Calculations on MgHfTa2O8 (P2, monoclinic) with GGA-PBEsol yield a ΔHf of -3.08 eV atom⁻¹.